Computed values

Calculations on a (001)-oriented slab of Ba-Sr compound Ba$_{3}$Sr (thickness ≈ 14 Å, indexed as {110} in the underlying cubic cell, La substituted for the outermost Ba) with DFT (PBEsol) yield a work function of 2.78 eV. With optB86b-vdW, we obtain for the (001) face of hafnium molybdenum germanide HfMoGe in Pnma (8.3 Å slab) a work function of 4.50 eV. Calculations on the (11-20) face of trigonal RhCoCu2Al6 in P3m1 (d_slab = 6.1 Å) with HSE06 hybrid DFT yield a work function of 4.62 eV. With r2SCAN meta-GGA, we obtain for the (100) face of silver arsenide Ag$_{8}$As in I4/mmm (4.3 Å slab) a work function of 3.95 eV. With MVS, we obtain for a two-dimensional (2D) nanosheet of Hf$_{2}$SiAsTe$_{2}$ in P$\bar{4}$m2 (2 monolayers) a work function of 4.62 eV. With r2SCAN meta-GGA, we obtain for a two-dimensional (2D) nanosheet of niobium vanadium telluride Nb$_{3}$VTe$_{8}$ (remark: not the ground state; doubtful) a work function of 4.81 eV. With HSE06 hybrid DFT, we obtain for the (100) face of calcium iridium iron germanide CaIrFeGe$_{2}$ in I$\bar{4}$m2 (8.1 Å slab) (remark: doubtful) a work function of 4.00 eV. Calculations on the (001) face of hafnium boride HfB in Cmcm (9.6 Å slab) with HSE06 hybrid DFT yield a work function of 3.24 eV. With optB88-vdW, we obtain for the (100) face of Sc-Pt-Ga compound Sc$_{2}$Pt$_{2}$Ga in Immm (8.5 Å slab) a work function of 4.38 eV. With r2SCAN meta-GGA, we obtain for the (11-20) surface of TaCoNiSi3 in R3m (9.6 Å film) a work function of 4.58 eV. Calculations on the (110) face of Nb-Rh-Co-Ga compound NbRhCoGa in F$\bar{4}$3m (8.6 Å slab) with BEEF-vdW (remark: doubtful) yield a work function of 4.60 eV. Calculations on the (110) face of lanthanum uranium arsenide LaUAs$_{2}$ in P4/mmm (8.8 Å slab) with DFT (PBEsol) yield a work function of 3.36 eV. With HSE06 hybrid DFT, we obtain for the (100) face of Ta-Al compound Ta$_{3}$Al$_{2}$ in P4/mbm (13.8 Å slab) a work function of 4.31 eV. Calculations on the (110) face of Sr-Ca-Mg compound SrCa$_{4}$Mg in P4/mmm (8.5 Å slab) with HSE12s yield a work function of 2.81 eV. Calculations on a (100)-oriented slab of Cr-Mn compound Cr$_{5}$Mn (film thickness ~13 Å, {100}-oriented with respect to the parent cubic axes) with DFT (PBEsol) (remark: doubtful) yield a work function of 3.88 eV. Calculations on the (110) surface of RuO2 in P42/mnm (15.8 Å film) with DFT (PBEsol) yield a work function of 5.35 eV. In experiments on RuO2 (P42/mnm), the work function is 4.95 eV (uniformly oxidised above 600 C).